First-principles data

α-cristobalite SiO2(101) surface with 4.9 single silanol groups per nm², Sb atom (in C6H18SbSi2Zn; bonded to Zn and 2 Si) of the adsorbed product of the step O-ZnCl* + Sb(SiMe3)3 → O-Zn(Sb(SiMe3)2)* + SiMe3Cl (earlier: ZnCl2 binds at O-H and loses Cl as HCl), adsorption density 0.61 nm⁻²
functional: r²SCAN on r²SCAN+rVV10 geometries
remark: the product may have lower forms
Bader atomic charge q(Sb) in the electronic ground state: -0.49 e
QTAIM charge of Sb in the presence of the core hole, including the hole's charge: -0.64 e
screening electrons gained by the adsorbate with the core hole (Bader count, which overstates charge transfer): 0.14

orthorhombic dinickel silicide (space group Pnma, orthorhombic), migration of the Sb interstitial, lattice parameters b < a < c
functional: r2SCAN
Bader charge on Sb at the saddle point: 0.24 e
transition-state antimony magnetic moment: 0 μB
relaxation volume at the saddle point: 34.0 Å3
minimum Sb-Ni distance at the transition state: 2.25 Å
minimum Sb-Si distance at the transition state: 2.45 Å

ScAl (space group Pm-3m), Sb migration by the vacancy mechanism, on Sc's site, paired with a vacancy of Sc
functional: r2SCAN
Bader charge on Sb at the saddle point: -1.73 e
transition-state antimony magnetic moment: 0 μB
relaxation volume at the saddle point: 1.1 Å3
minimum Sb-Sc distance at the transition state: 2.75 Å
minimum Sb-Al distance at the transition state: 3.06 Å

cubic columbium carbide (space group Fm-3m, cubic), migration of the Sb interstitial
functional: r2SCAN
Bader charge on Sb at the saddle point: 0.56 e
transition-state antimony magnetic moment: 0 μB
relaxation volume at the saddle point: 32.2 Å3
minimum Sb-C distance at the transition state: 2.09 Å
minimum Sb-Nb distance at the transition state: 2.41 Å

cubic OsAl intermetallic (space group Pm-3m, cubic), vacancy-assisted Sb migration, Os-site substitutional–vacancy pair, vacancy also on the Os site
functional: r2SCAN
Bader charge on Sb in the most stable configuration: -0.69 e
local magnetic moment on Sb in the most stable configuration: 0 μB
defect relaxation volume in the ground state: 8.1 Å3
closest Sb-Al contact in the lowest-energy structure: 2.73 Å
closest Sb-Os contact in the lowest-energy structure: 2.81 Å

zinc blende gallium(III) antimonide (space group F-43m, cubic), Ga–vacancy defect pair (Ga_Sb–V_Sb), charge -1, atom: Sb with 4 Ga at 2.65 to 2.68 Å, 4.3 Å from the defect
functional: r2SCAN
ground-state q_Bader(Sb): -0.32 e
defect-induced change in the Bader charge on antimony: -0.01 e

single interstitial Sb atom in a-Ta39Al14N47, seeded in the largest open-volume sites and relaxed, site-averaged
functional: r2SCAN
remark: a learned potential made the glass
q_Bader(Sb) at the energy minimum: -0.93 e
Bader volume of Sb at its equilibrium site: 26.8 Å3
local magnetic moment of Sb in the relaxed position: 0 μB
first-neighbour distance of the Sb atom at its local energy minimum: 2.61 Å

trigonal divanadium nitride (space group P-31m, trigonal), Sb replacing N (Sb_N), most stable of the symmetry-inequivalent sites
functional: r2SCAN
Bader charge on Sb: -1.22 e
Sb site moment, m(Sb): 0 μB
relaxation volume: 19.5 Å3
nearest Sb–V separation: 2.35 Å